Simulation summary

Crystal  Case  Theory  Remark  Initial-state Ga 1s binding-energy shift (relative to its element's mean in the defect-free film) [eV]  Initial-state Ga 1s binding-energy shift (relative to the same atom without the defect) [eV]
InGaZnO4 in a low-density amorphous state at 5.53 g/cm³  Ga atom (neighbours O at 1.81, 1.81 and 1.87 Å; H at 1.66 Å; nearest metal Zn at 3.03 Å; 1.66 Å from the defect) at an O vacancy holding one H (charge +1; as H on metal; the missing O was bonded to 2 In and 1 Ga; nearest metals Ga at 2.0 Å, In at 2.1 Å, In at 2.7 Å, Ga at 3.0 Å and Zn at 3.3 Å)  DFT-r2SCAN  not checked against measurements; a learned potential made the glass; without the cell's charged background, about 0.2 eV higher per unit of positive charge; with the core hole its sign may differ  0.37  0.67
amorphous indium gallium zinc oxide with an atomic ratio of In:Ga:Zn = 1:3:2  Ga atom (bonded to 4 O; 3.47 Å from the defect) at interstitial H (charge -1; as a hydroxyl; nearest metals Zn at 2.4 Å, Zn at 2.5 Å, Zn at 2.8 Å, In at 2.9 Å and Ga at 2.9 Å)  DFT-r2SCAN  not checked against measurements; a learned potential made the glass; metals trap two of the electrons, and in HSE06 such forms are almost never as stable as charge +1; without the cell's charged background, about 0.2 eV higher per unit of positive charge; with the core hole its sign may differ  -0.18  -0.03
amorphous Ga-Zn-O with Ga:Zn = 1:1  Ga atom (bonded to 4 O; 2.85 Å from the defect) at interstitial H (charge -1; as a hydroxyl; nearest metals Ga at 2.4 Å, Ga at 2.5 Å, Zn at 2.5 Å, Ga at 2.7 Å and Ga at 2.9 Å)  DFT-r2SCAN  not checked against measurements; a learned potential made the glass; metals trap two of the electrons, and in HSE06 such forms are almost never as stable as charge +1; includes a lasting rearrangement of the glass; without the cell's charged background, about 0.2 eV higher per unit of positive charge; with the core hole its sign may differ  -0.01  -0.08
amorphous Ga2O3  Ga atom (bonded to 6 O; 3.83 Å from the defect) at an O vacancy (charge +2; the missing O was bonded to 4 Ga; nearest metals Ga at 2.1 Å, Ga at 2.2 Å, Ga at 2.3 Å, Ga at 2.4 Å and Ga at 3.3 Å)  DFT-r2SCAN  not checked against measurements; a learned potential made the glass; without the cell's charged background, about 0.2 eV higher per unit of positive charge; with the core hole its sign may differ  0.57  0.26
amorphous In-Ga-O with In:Ga = 1:2  Ga atom (bonded to 5 O; 3.48 Å from the defect) at an O vacancy holding two H (charge +2; as one H on metal and a hydroxyl; the missing O was bonded to 1 In and 2 Ga; nearest metals Ga at 1.8 Å, In at 2.1 Å, Ga at 2.2 Å, In at 3.3 Å and Ga at 3.6 Å)  DFT-r2SCAN  not checked against measurements; a learned potential made the glass; the structure isn't a minimum in HSE06; without the cell's charged background, about 0.2 eV higher per unit of positive charge; with the core hole its sign may differ  0.35  0.16
amorphous indium gallium zinc oxide with an atomic ratio of In:Ga:Zn = 1:2:1  Ga atom (bonded to 4 O; 3.18 Å from the defect) at interstitial H (charge +1; as a hydroxyl; nearest metals Ga at 2.3 Å, Zn at 2.4 Å, Ga at 2.5 Å, Zn at 2.7 Å and Ga at 2.9 Å)  DFT-r2SCAN  not checked against measurements; a learned potential made the glass; without the cell's charged background, about 0.2 eV higher per unit of positive charge; with the core hole its sign may differ  -0.04  0.23
amorphous indium gallium zinc oxide with an atomic ratio of In:Ga:Zn = 1:3:6  Ga atom (bonded to 4 O; 2.83 Å from the defect) at interstitial H (charge -1; as a hydroxyl; nearest metals Zn at 2.5 Å, Zn at 2.6 Å, Zn at 2.7 Å, Ga at 2.8 Å and Ga at 2.8 Å)  DFT-r2SCAN  not checked against measurements; a learned potential made the glass; metals trap two of the electrons, and in HSE06 such forms are almost never as stable as charge +1; without the cell's charged background, about 0.2 eV higher per unit of positive charge; with the core hole its sign may differ  0.49  0.10
amorphous indium gallium zinc oxide with an atomic ratio of In:Ga:Zn = 2:3:1  Ga atom (bonded to 5 O; 3.91 Å from the defect) at an O vacancy (charge 0; the missing O was bonded to 1 In, 1 Ga and 1 Zn; nearest metals Ga at 1.4 Å, Zn at 2.0 Å, In at 2.0 Å, In at 3.3 Å and Zn at 3.4 Å)  DFT-r2SCAN  not checked against measurements; a learned potential made the glass; with the core hole its sign may differ  0.11  -0.06
amorphous In-Ga-O with In:Ga = 1:5  Ga atom (bonded to 5 O; 3.67 Å from the defect) at an O vacancy (charge 0; the missing O was bonded to 1 In and 3 Ga; nearest metals Ga at 1.3 Å, In at 2.2 Å, Ga at 2.4 Å, Ga at 3.0 Å and In at 3.5 Å)  DFT-r2SCAN  not checked against measurements; a learned potential made the glass; with the core hole its sign may differ  0.35  0.15
amorphous indium gallium zinc oxide with an atomic ratio of In:Ga:Zn = 1:1:4  Ga atom (bonded to 5 O; 3.62 Å from the defect) at an O vacancy (charge +2; the missing O was bonded to 1 In and 3 Zn; nearest metals Zn at 2.4 Å, Zn at 2.4 Å, Zn at 2.4 Å, In at 2.6 Å and Zn at 3.1 Å)  DFT-r2SCAN  not checked against measurements; a learned potential made the glass; includes a lasting rearrangement of the glass; without the cell's charged background, about 0.2 eV higher per unit of positive charge; with the core hole its sign may differ  0.03  0.07
amorphous indium gallium zinc oxide with an atomic ratio of In:Ga:Zn = 3:1:1  Ga atom (bonded to 4 O; 3.97 Å from the defect) at an O vacancy (charge +2; the missing O was bonded to 2 In, 1 Ga and 1 Zn; nearest metals Zn at 2.1 Å, In at 2.5 Å, In at 2.5 Å, Ga at 2.7 Å and In at 3.5 Å)  DFT-r2SCAN  not checked against measurements; a learned potential made the glass; includes a lasting rearrangement of the glass; without the cell's charged background, about 0.2 eV higher per unit of positive charge; with the core hole its sign may differ  -0.04  0.03
amorphous Ga-Zn-O with Ga:Zn = 2:1  Ga atom (bonded to 4 O; 3.16 Å from the defect) at an O vacancy holding two H (charge +2; as one H on metal and a hydroxyl; the missing O was bonded to 3 Ga; nearest metals Ga at 1.6 Å, Ga at 2.0 Å, Ga at 2.3 Å, Zn at 3.1 Å and Ga at 3.2 Å)  DFT-r2SCAN  not checked against measurements; a learned potential made the glass; without the cell's charged background, about 0.2 eV higher per unit of positive charge; with the core hole its sign may differ  0.05  0.03